FeNiB(110) surface (space group Fmmm, #69), 7.1 Å thick film by GGA-PBEsol -> surface energy σ 2.76 J/m2
MgLaAuAl(110) surface (space group F-43m, #216), 12.7 Å thick film by GGA-PBE -> surface energy σ 0.79 J/m2
BaLa2ZrO6(001) surface (space group P2_1/c, #14), 9.0 Å thick film by MACE-MPA-0 (machine-learned potential) -> surface energy σ 0.66 J/m2
ordered Zr0.5Ti0.5Si(100) surface (space group Pmn2_1, #31), 3.7 Å thick film by GGA-PBEsol -> surface energy σ 2.14 J/m2
half-Heusler TiCoSb (space group F-43m), (110) surface, 6.2 Å film by GGA-PBE -> surface energy σ 1.76 J/m2
Ti2WSi6(100) surface (space group C2/m, #12), 8.1 Å thick film by GGA-PBEsol -> surface energy σ 1.90 J/m2
4H hexagonal Ag(0001) surface, 4.8 Å thick film by GGA-PBE -> surface energy σ 0.74 J/m2; vs experiment: Ag (Fm-3m): mean surface energy 1.13 J/m² (solid-vapor interface)
CoCuAl2(010) surface (space group Cmmm, #65), 9.8 Å thick film by MACE-MPA-0 (machine-learned potential) -> surface energy σ 1.70 J/m2
anatase TiO2(110) surface, 4.0 Å thick film by LDA -> surface energy σ 1.88 J/m2; vs experiment: TiO2 (anatase, I41/amd): mean surface energy 0.7 J/m²
Mg2Zn(10-10) surface (space group P-62m, #189), 9.3 Å thick film by PET-OMat-S (machine-learned potential) -> surface energy σ 0.62 J/m2
SeS(001) surface (space group P4/mmm, #123), 8.2 Å thick film by r²SCAN (remark: doubtful: it includes the strain energy of another functional's geometry) -> surface energy σ 0.11 J/m2
TiMo(010) surface (space group Cmmm, #65), 9.3 Å thick film by GGA-PBE -> surface energy σ 2.16 J/m2
sellaite (MgF2), (001) slab, 10.8 Å thick film by SevenNet-0 (machine-learned potential) -> surface energy σ 0.99 J/m2
Li2ZnGe(110) surface (space group F-43m, #216), 8.6 Å thick film by GGA-PBE (remark: doubtful: it includes the strain energy of another functional's geometry) -> surface energy σ 0.60 J/m2
PdSeS(100) surface (space group Pca2_1, #29), 11.4 Å thick film by GGA-PBEsol -> surface energy σ 0.79 J/m2
VN(11-20) surface (space group P6_3mc, #186), 5.9 Å thick film by PET-OMat-S (machine-learned potential) -> surface energy σ 1.32 J/m2
TiNbO4 (space group Cmmm), (010) surface, 13.6 Å film by CHGNet 0.3.0 (machine-learned potential) -> surface energy σ 0.33 J/m2
ordered Sn0.5Ge0.5O2(010) surface (space group Cmmm, #65), 6.6 Å thick film by LDA (remark: doubtful: it includes the strain energy of another functional's geometry) -> surface energy σ 1.23 J/m2
corundum-type Ti2O3(0001) surface (space group R-3c, #167), 9.3 Å thick film by GGA-PBE -> surface energy σ 1.54 J/m2
CoAuSi2(100) surface (space group Pmn2_1, #31), 7.0 Å thick film by GGA-PBE -> surface energy σ 1.30 J/m2
ordered PbS0.5Se0.5(110) surface (space group P4/mmm, #123), 6.0 Å thick film by LDA (remark: doubtful: it includes the strain energy of another functional's geometry) -> surface energy σ 0.31 J/m2
ZnSiN2(11-20) surface (space group P3m1, #156), 4.6 Å thick film by PET-OMat-S (machine-learned potential) -> surface energy σ 1.29 J/m2
ordered Al0.75In0.25(100) surface (space group I4/mmm, #139), 10.5 Å thick film by GGA-PBEsol -> surface energy σ 0.77 J/m2
α-quartz SiO2(0001) surface, 5.5 Å thick film by r²SCAN -> surface energy σ 2.58 J/m2; vs experiment: SiO2 (quartz, P3121): mean surface energy 0.78 J/m² (powder)